DFT results

optB88-vdW run on RhIrBaB2 in F222 finished: D(E) averaged from about 0.4 eV below to about 0.4 eV above EF = 0.275 states/eV per atom
LDA+U run on Ba10LaMg in I4/mmm finished: D(E) averaged from about 0.4 eV below to about 0.4 eV above EF = 1.599 states/eV per atom